Computed values

Crystal  System  Method  Remark  Initial-state chemical shift of the Zn 1s binding energy from its mean in the defect-free film [eV]  Initial-state Zn 1s core-level shift (CLS) from the same atom's binding energy in the pristine structure [eV]
low-density amorphous InGaZnO4 (4.75 g/cm³)  Zn atom (bonded to 4 O; 2.47 Å from the defect) at interstitial H (charge +1; as a hydroxyl; nearest metals Zn at 2.5 Å, In at 2.6 Å, Zn at 2.6 Å, In at 2.8 Å and In at 3.0 Å)  DFT (r2SCAN)  not checked against measurements; a learned potential made the glass; without the cell's charged background, about 0.2 eV higher per unit of positive charge; with the core hole its sign may differ  0.62  0.44